Simulation summary

mBEEF gives Au3Ag2 (I4/mmm) (remark: doubtful) a D(E) averaged from about 0.2 eV below to about 0.2 eV above EF of 0.225 states/eV per atom.

DFT (LDA) predicts that WV2Ru5 (Fmm2) has a D(E) averaged from about 0.2 eV below to about 0.2 eV above EF of 0.984 states/eV per atom.

HISS gives V2CuSi (P4/mmm) a D(E) averaged from about 0.2 eV below to about 0.2 eV above EF of 0.268 states/eV per atom, a G_VRH of 67.75 GPa, a polycrystalline Young's modulus (Hill) of 183.0 GPa, a second-order elastic constant C11 of 241.7 GPa, a second-order elastic constant C12 of 229.2 GPa and a second-order elastic constant C13 of 134.1 GPa.

DFT-r2SCAN predicts that AuIn2 (Fm-3m) (+0.5% biaxial strain in the (110) plane) has a D(E) averaged from about 0.2 eV below to about 0.2 eV above EF of 0.332 states/eV per atom, a mean Fermi velocity ⟨vF⟩ of 12.10 10⁵ m/s, an energy difference ΔE with respect to the unstrained lattice of 0.137 meV atom⁻¹ and a mean in-plane stress σ∥ (positive = tensile) of 0.342 GPa.

optB88-vdW gives TiNbMoCu (F-43m) (+1% biaxial strain in the (001) plane, other dimensions held) a D(E) averaged from about 0.2 eV below to about 0.2 eV above EF of 0.999 states/eV per atom, a mean Fermi velocity ⟨vF⟩ of 3.361 10⁵ m/s, an energy difference ΔE with respect to the unstrained lattice of 3.493 meV atom⁻¹ and a mean in-plane stress σ∥ (positive = tensile) of 3.465 GPa.

SG4 gives RuCu4 (I4/mmm) a D(E) averaged from about 0.2 eV below to about 0.2 eV above EF of 0.680 states/eV per atom.

DFT-r2SCAN predicts that Mg2HfZrAu4 (P4/mmm) (fixed Mg2HfZrRh4 cell) has a D(E) averaged from about 0.2 eV below to about 0.2 eV above EF of 0.404 states/eV per atom.

DFT-PBEsol gives Si3Al5 (Cmmm) (fixed Ga3Al5 cell) a D(E) averaged from about 0.2 eV below to about 0.2 eV above EF of 0.436 states/eV per atom.